First-principles data

We ran r²SCAN+rVV10 on R-3m Bi(0001) on Pm-3m LuMg(111) and found that its interface separation energy is 2.22 J/m², its d_min (film–substrate) is 2.93 Å and its work function of Bi minus that of LuMg is 1.18 eV. We ran r²SCAN+rVV10 on the BaMg2Sb2(0001) [P-3m1]/antimony telluride (0001) [R-3m] interface and found that its interface separation energy is 0.407 J/m², its d_min (film–substrate) is 3.01 Å and its dipole potential step across the interface is -0.00328 eV.